TeF4 (space group P212121), p-type transport | r2SCAN + SOC | largest ratio of power factor to scattering time at room temperature: 13 ×10¹⁰ W/(m K² s) | largest ratio of power factor to scattering time at 600 K: 28 ×10¹⁰ W/(m K² s) | largest ratio of power factor to scattering time at 900 K: 37 ×10¹⁰ W/(m K² s)